Compound & Symmetry & Case & Functional & Remark & Result \\
\hline
(110) ScZrN₂ surface & P4/mmm, #123 & film 9.0 angstroms in thickness & PBEsol & doubtful & E_vac − E_F 2.28 eV \\
Ti₅NbCN₅ & P3m1, #156 & neutral antisite C on the N sublattice (site 5 of 5), 48-atom supercell, referenced to the pure elements & PBEsol & - & ΔE_f 1.75 eV \\
Ag₂PbBr₄ & C2/m, #12 & substitutional Cl on the Br site (2-fold site), 1 out of 16 & PBEsol & - & ΔE_sub -0.13 eV \\
Ga₄Te₂SeS & - & neutral vacant Ga site (site 6 of 8) in a sheet, 32 atoms per supercell & TM & doubtful & total spin magnetic moment of the cell 0.333 μB; maximum site-projected spin moment 0.075 μB \\